{"formula": "RbLiPbF6", "sg": "P-31c", "xc": "r2SCAN", "number of 2p electrons per fluorine atom in filled states": 5.6, "fluorine 2p band centre (filled states only, valence band top at zero) [eV]": -0.81}
{"formula": "YNi4Ge2", "sg": "P42/mnm", "xc": "r2SCAN", "number of 4d electrons per yttrium atom in filled states": 2.3, "E_F-referenced center of mass of the occupied Y 4d partial DOS [eV]": -3.06, "number of 3d electrons per nickel atom in filled states": 8.9, "E_F-referenced center of mass of the occupied Ni 3d partial DOS [eV]": -1.99, "number of 4s electrons per germanium atom in filled states": 1.4, "E_F-referenced center of mass of the occupied Ge 4s partial DOS [eV]": -9.59}
{"formula": "Ba3AgZn", "sg": "C2/m", "xc": "r2SCAN", "number of 5p electrons per barium atom in filled states": 6.0, "E_F-referenced center of mass of the occupied Ba 5p partial DOS [eV]": -14.60, "number of 4d electrons per silver atom in filled states": 9.9, "E_F-referenced center of mass of the occupied Ag 4d partial DOS [eV]": -4.88, "number of 3d electrons per zinc atom in filled states": 10, "E_F-referenced center of mass of the occupied Zn 3d partial DOS [eV]": -7.38}
{"formula": "Rh3Cu", "sg": "C2/m", "xc": "r2SCAN", "number of 4d electrons per rhodium atom in filled states": 8.2, "E_F-referenced center of mass of the occupied Rh 4d partial DOS [eV]": -2.94, "number of 3d electrons per copper atom in filled states": 9.7, "E_F-referenced center of mass of the occupied Cu 3d partial DOS [eV]": -2.65}
{"formula": "Cs3KMn2Cl8", "sg": "P-3m1", "xc": "r2SCAN+U+rVV10", "number of 3p electrons per chlorine atom in filled states": 5.7, "chlorine 3p band centre (filled states only, valence band top at zero) [eV]": -1.72}
{"formula": "CoMnS4", "sg": "P21/c", "xc": "r2SCAN", "number of 3d electrons per cobalt atom in filled states": 7.7, "E_F-referenced center of mass of the occupied Co 3d partial DOS [eV]": -2.32, "number of 3d electrons per manganese atom in filled states": 5.8, "E_F-referenced center of mass of the occupied Mn 3d partial DOS [eV]": -2.42, "number of 3p electrons per sulfur atom in filled states": 4.3, "E_F-referenced center of mass of the occupied S 3p partial DOS [eV]": -5.22}
{"formula": "Dy7C2OI12", "sg": "P-1", "xc": "r2SCAN+rVV10", "number of 5p electrons per iodine atom in filled states": 5.3, "iodine 5p band centre (filled states only, valence band top at zero) [eV]": -3.90}
{"formula": "NbW8", "sg": "I4/mmm", "xc": "r2SCAN", "number of 4d electrons per niobium atom in filled states": 4.3, "E_F-referenced center of mass of the occupied Nb 4d partial DOS [eV]": -2.69, "number of 5d electrons per tungsten atom in filled states": 4.9, "E_F-referenced center of mass of the occupied W 5d partial DOS [eV]": -3.02}
{"formula": "CeCo9Ga4", "sg": "I4/mcm", "xc": "r2SCAN", "number of 5d electrons per cerium atom in filled states": 2.4, "E_F-referenced center of mass of the occupied Ce 5d partial DOS [eV]": -2.75, "number of 4f electrons per cerium atom in filled states": 1.1, "E_F-referenced center of mass of the occupied Ce 4f partial DOS [eV]": -0.61, "number of 3d electrons per cobalt atom in filled states": 7.8, "E_F-referenced center of mass of the occupied Co 3d partial DOS [eV]": -2.64}
{"formula": "BaMgZn", "sg": "P21/c", "xc": "r2SCAN", "number of 5p electrons per barium atom in filled states": 6.0, "E_F-referenced center of mass of the occupied Ba 5p partial DOS [eV]": -14.16, "number of 3d electrons per zinc atom in filled states": 10, "E_F-referenced center of mass of the occupied Zn 3d partial DOS [eV]": -7.26}
{"formula": "trimagnesium diarsenate", "sg": "P21/c", "xc": "r2SCAN", "number of 4s electrons per arsenic atom in filled states": 0.5, "arsenic 4s band centre (filled states only, valence band top at zero) [eV]": -7.79, "number of 4p electrons per arsenic atom in filled states": 1.2, "arsenic 4p band centre (filled states only, valence band top at zero) [eV]": -4.14, "number of 2p electrons per oxygen atom in filled states": 5.2, "oxygen 2p band centre (filled states only, valence band top at zero) [eV]": -1.84}
{"formula": "Zr2CoAu", "sg": "P4/mmm", "xc": "r2SCAN", "number of 4d electrons per zirconium atom in filled states": 3.2, "E_F-referenced center of mass of the occupied Zr 4d partial DOS [eV]": -2.23, "number of 3d electrons per cobalt atom in filled states": 7.7, "E_F-referenced center of mass of the occupied Co 3d partial DOS [eV]": -2.59, "number of 5d electrons per gold atom in filled states": 9.5, "E_F-referenced center of mass of the occupied Au 5d partial DOS [eV]": -5.28}
{"formula": "Zr2Pt2InBi", "sg": "I-42d", "xc": "r2SCAN", "number of 4d electrons per zirconium atom in filled states": 2.9, "zirconium 4d band centre (filled states only, valence band top at zero) [eV]": -2.17, "number of 5d electrons per platinum atom in filled states": 8.9, "platinum 5d band centre (filled states only, valence band top at zero) [eV]": -3.77, "number of 5s electrons per indium atom in filled states": 1.2, "indium 5s band centre (filled states only, valence band top at zero) [eV]": -5.79}
{"formula": "Ba4Ta2O9", "sg": "P63/m", "xc": "r2SCAN", "number of 5p electrons per barium atom in filled states": 5.9, "barium 5p band centre (filled states only, valence band top at zero) [eV]": -10.53, "number of 5d electrons per tantalum atom in filled states": 2.4, "tantalum 5d band centre (filled states only, valence band top at zero) [eV]": -2.95, "number of 2p electrons per oxygen atom in filled states": 5.1, "oxygen 2p band centre (filled states only, valence band top at zero) [eV]": -1.61}
{"formula": "HfZrAu2Ge4", "sg": "P4mm", "xc": "r2SCAN", "number of 4s electrons per germanium atom in filled states": 1.4, "E_F-referenced center of mass of the occupied Ge 4s partial DOS [eV]": -8.59, "number of 4p electrons per germanium atom in filled states": 2.8, "E_F-referenced center of mass of the occupied Ge 4p partial DOS [eV]": -3.34}
{"formula": "CuPtSe4", "sg": "P2/m", "xc": "r2SCAN", "number of 3d electrons per copper atom in filled states": 9.6, "E_F-referenced center of mass of the occupied Cu 3d partial DOS [eV]": -3.24, "number of 5d electrons per platinum atom in filled states": 8.5, "E_F-referenced center of mass of the occupied Pt 5d partial DOS [eV]": -4.59, "number of 4p electrons per selenium atom in filled states": 4.3, "E_F-referenced center of mass of the occupied Se 4p partial DOS [eV]": -4.03}
{"formula": "TiCo2", "sg": "P63/mmc", "xc": "r2SCAN", "number of 3d electrons per titanium atom in filled states": 2.9, "E_F-referenced center of mass of the occupied Ti 3d partial DOS [eV]": -2.19, "number of 3d electrons per cobalt atom in filled states": 7.8, "E_F-referenced center of mass of the occupied Co 3d partial DOS [eV]": -2.85}
{"formula": "LaNi4Zn2", "sg": "I4/mmm", "xc": "r2SCAN", "number of 5d electrons per lanthanum atom in filled states": 2.8, "E_F-referenced center of mass of the occupied La 5d partial DOS [eV]": -2.87, "number of 4f electrons per lanthanum atom in filled states": 0.3, "E_F-referenced center of mass of the occupied La 4f partial DOS [eV]": -1.63, "number of 3d electrons per nickel atom in filled states": 9.0, "E_F-referenced center of mass of the occupied Ni 3d partial DOS [eV]": -1.54}
{"formula": "C17H18ClNO", "sg": "P-1", "xc": "r2SCAN+rVV10", "number of 2p electrons per carbon atom in filled states": 2.8, "carbon 2p band centre (filled states only, valence band top at zero) [eV]": -5.00, "number of 1s electrons per hydrogen atom in filled states": 0.7, "hydrogen 1s band centre (filled states only, valence band top at zero) [eV]": -5.35, "number of 2p electrons per oxygen atom in filled states": 4.6, "oxygen 2p band centre (filled states only, valence band top at zero) [eV]": -3.21}
{"formula": "Ba2AgZn4Al3", "sg": "P-4m2", "xc": "r2SCAN", "number of 3p electrons per aluminum atom in filled states": 3.2, "E_F-referenced center of mass of the occupied Al 3p partial DOS [eV]": -1.99}
{"formula": "NpAuGa", "sg": "P63/mmc", "xc": "r2SCAN", "number of 4s electrons per gallium atom in filled states": 1.2, "E_F-referenced center of mass of the occupied Ga 4s partial DOS [eV]": -6.53, "number of 4p electrons per gallium atom in filled states": 2.3, "E_F-referenced center of mass of the occupied Ga 4p partial DOS [eV]": -2.48}
{"formula": "VCoAs", "sg": "P-62m", "xc": "r2SCAN", "number of 3d electrons per vanadium atom in filled states": 4.0, "E_F-referenced center of mass of the occupied V 3d partial DOS [eV]": -2.00, "number of 3d electrons per cobalt atom in filled states": 8.0, "E_F-referenced center of mass of the occupied Co 3d partial DOS [eV]": -2.06, "number of 4s electrons per arsenic atom in filled states": 1.5, "E_F-referenced center of mass of the occupied As 4s partial DOS [eV]": -12.78}
{"formula": "Y3Mn2Sn7", "sg": "Cmmm", "xc": "r2SCAN", "number of 5p electrons per tin atom in filled states": 2.8, "E_F-referenced center of mass of the occupied Sn 5p partial DOS [eV]": -3.06}
{"formula": "SnGe2Te3", "sg": "P-3m1", "xc": "r2SCAN+rVV10", "number of 5s electrons per tellurium atom in filled states": 1.8, "tellurium 5s band centre (filled states only, valence band top at zero) [eV]": -11.83, "number of 5p electrons per tellurium atom in filled states": 4.2, "tellurium 5p band centre (filled states only, valence band top at zero) [eV]": -3.45}